First-principles data

ωB97M-V//ωB97X-D3(BJ) predicts that gaseous FSO3H (name: fluorosulfonic acid) has a ΔE_relax (cation, neutral geometry → cation geometry) of -0.72 eV. ωB97M-V//ωB97X-D3(BJ) predicts that gaseous MoCl5(AsH3) (name: (arsine)pentachloromolybdenum) has an energy of the optimised cation (weakly bound fragments) relative to the cation at the neutral geometry of -1.17 eV and an E(anion, optimized) − E(anion, neutral geometry) of -0.44 eV.